Calculations on rhombohedral BN with r2SCAN+rVV10 (remark: doubtful) yield a c-axis lattice parameter of 9.759 Å. Measurements on it find a = 2.504, c = 10.01 Å (rhombohedral, hexagonal axes).
With r²SCAN, we obtain for a La-for-Ti substitution (7-fold site) in Ti₅Se₄ [I4/m] (x_La = 20%) a c-axis lattice parameter of 3.659 Å, an average distance from the impurity site to the 7 nearest atoms of 3.161 Å and a relative change in volume per atom of 17.99 %.